DFT results

formula; functional; remark; adsorption energy E_ads in the physisorbed state (negative when bound) [eV]
one N2 molecule on free-standing monolayer h-BN with a divacancy; RPBE-D3(0) on r2SCAN+rVV10 geometries; "r2SCAN+rVV10 missed its lab check on the few such cases measured; the molecule can also react with the sheet"; -0.102
one H2 molecule on free-standing graphene with a divacancy whose 4 rim atoms each carry one H; rev-vdW-DF2 on r2SCAN+rVV10 geometries; r2SCAN+rVV10 missed its lab check on the few such cases measured; -0.068